Simulation summary

formula, space group, system, theory, remark, result
BP, "F-43m, #216", "shear plane (111), shear direction [-1-12], remaining stresses zero", r²SCAN, -, E_strain at shear strain γ = 21% 276.0 meV atom⁻¹; E_strain at shear strain γ = 24.5% 372.6 meV atom⁻¹; E_strain at shear strain γ = 26.2% 423.8 meV atom⁻¹; E_strain at shear strain γ = 28% 474.7 meV atom⁻¹; E_strain at shear strain γ = 31.5% 560.6 meV atom⁻¹
ZrHfO4, "Pc, #7", "C substituting for O, at an O site coordinated by 2 Hf and 2 Zr (mean distance 2.19 Å), magnetic moment 1 μB in charge state -1 and 0 μB in charge state -2", r²SCAN, "one charge is never the lowest (negative U); such barriers missed their lab check, and real ones can be far lower", "classical activation energy for electron capture at charge -1, from the CC diagram 0.44 eV; activation barrier for capture of an electron at charge -1, Marcus model 0.44 eV"
amorphous oxide with a metal composition of In:Ga:Zn = 1:2:1, -, "In atom (neighbours O at 2.08, 2.12, 2.22, 2.26 and 2.34 Å; nearest metal Ga at 2.98 Å; 3.16 Å from the defect) at an O vacancy holding one H (charge 0; as H on metal; the missing O was bonded to 2 In and 1 Ga; nearest metals Ga at 2.0 Å, In at 2.1 Å, In at 2.2 Å, In at 3.2 Å and Zn at 3.3 Å)", LAK on r2SCAN geometries, a learned potential made the glass; it may ionize in a larger cell; this form is never the stable one in HSE06, site-projected s spin magnetisation (PAW sphere) 0.035 electrons; l = 1 projected spin population in the atom's PAW augmentation sphere 0.016 electrons; net spin of d character in the atom's projector augmented-wave sphere 0.003 electrons
gas-phase ion-pair formation e⁻ + IrCp(NH3) → IrCp⁻ + NH3⁺ + e⁻, -, -, CCSD(T)//ωB97X-D3(BJ), not checked against measurements, thermochemical threshold at 0 K 10.51 eV
amorphous In-Ga-Zn oxide (In:Ga:Zn = 1:4:1), -, "O atom (neighbours Ga at 1.79 Å (which has 4 O), Ga at 1.88 Å (5 O), Ga at 2.21 Å (5 O); 3.57 Å from the defect) at an O vacancy (charge +2; the missing O was bonded to 1 In, 2 Ga and 1 Zn; nearest metals In at 2.4 Å, Ga at 2.5 Å, Zn at 2.7 Å, Ga at 2.8 Å and Zn at 3.2 Å), 1 eV broadening, energy scale calibrated to ZnO's measured peak", r2SCAN with a full core hole, such values missed their lab check; a learned potential made the glass; includes a lasting rearrangement of the glass, "X-ray absorption onset E_onset at the O K edge (0.25 Mb criterion) 531.92 eV; center of gravity of the O K-edge absorption from 528 to 548 eV 538.75 eV; location of the 1st of 3 maxima in the O K-edge absorption cross-section 534.1 eV; energy of the 2nd of 3 maxima in the oxygen K-edge X-ray absorption spectrum 538.5 eV; E_peak (O K-edge absorption, peak 3 of 3) 542.5 eV"
complex of one oxygen vacancy and 2 hydrogen atoms near the interface of amorphous Al2O3 on single-layer WSe2, -, distance from interface 1 into the amorphous Al2O3: 1.7 Å, TASK, one site in one model; shallow levels aren't counted; includes a wider rearrangement of the stack, q_stable at EF = EV(monolayer WSe2) 2 e; q_stable (EF = E_CBM of monolayer WSe2) 0.00 e
c-Si, -, "complex formed by a Te substitutional and the O interstitial, spin state with total moment 1 μB for defect charge +1 and 0 μB for defect charge 0", DD-r2SCAN, depends on the cell's size, mass-weighted lattice relaxation ΔQ between the +1 and 0 charge states 0.47 amu^½ Å; maximum atomic displacement between charge states +1 and 0 0.05 angstrom
atomic fluorine incorporated interstitially just below the (10-10)-oriented Ru surface, -, "F: 1.4 at./nm², strongest-binding site ≤ 2.15 Å deep", rev-vdW-DF2, a host atom moved far off its site, F height above the topmost atoms of the clean surface -1.28 angstrom; shortest d(F–Ru) 2.01 angstrom; net Bader charge of F -0.67 e